DFT results

SbAs3S2Se4 (space group Cm) was studied in r2SCAN+rVV10+SOC (remark: doubtful: the cell and its end members may not have kept one structure), where its mixing enthalpy with respect to R-3m Sb2SSe2 and R-3m As2SSe2 equals 4.329 meV/atom.